Computed values

Zr3TiN4 [Pm-3m], neutral Ti-on-Zr antisite, 32-atom cell by r2SCAN -> density of states within about 0.4 eV of the Fermi energy 0.387 states/eV per atom
TaWMo [I4mm, no. 107], neutral V_W, 27-atom host supercell by PBEsol -> density of states within about 0.4 eV of the Fermi energy 0.616 states/eV per atom
VWS₂Se₂, 2D slab by PBE (remark: doubtful) -> density of states within about 0.4 eV of the Fermi energy 0.493 states/eV per atom
Mg₃Al₂Cd₂ [Cm, no. 8] by LDA -> density of states within about 0.4 eV of the Fermi energy 0.381 states/eV per atom, enthalpy of mixing ΔH_mix from the C2/m end members Mg₃Al₄ and Mg₃Cd₄ 27.91 meV atom⁻¹
HfZrTi₂N₄ [Pmmm, no. 47] by r2SCAN -> density of states within about 0.4 eV of the Fermi energy 0.388 states/eV per atom
MgB₂Si₂ [P2₁/c, no. 14], neutral V_Mg, 30-atom host supercell by PBEsol -> density of states within about 0.4 eV of the Fermi energy 0.301 states/eV per atom
ZrMoTe₄ [P2₁/m, no. 11], neutral V_Te (site 1 of 4), 24-atom host supercell by r²SCAN+rVV10 -> density of states within about 0.4 eV of the Fermi energy 0.445 states/eV per atom
TiAl2 [Cmmm], neutral Al vacancy (site 3 of 3), 36-atom cell by LAK -> density of states within about 0.4 eV of the Fermi energy 0.498 states/eV per atom
In₂NAs [P3m1, no. 156], Cd_In (4-fold site), x_Cd = 12.5% by PBE -> density of states within about 0.4 eV of the Fermi energy 0.214 states/eV per atom
AuCuSn2 [P3m1], Pb substituting for Sn (site 3 of 6), 5.56% Pb by PBEsol -> density of states within about 0.4 eV of the Fermi energy 0.323 states/eV per atom
B11 ZrAg [P4/nmm], neutral Ag vacancy, 32-atom cell by PBEsol -> density of states within about 0.4 eV of the Fermi energy 0.575 states/eV per atom
Ag3As [P63cm] by LDA -> density of states within about 0.4 eV of the Fermi energy 0.247 states/eV per atom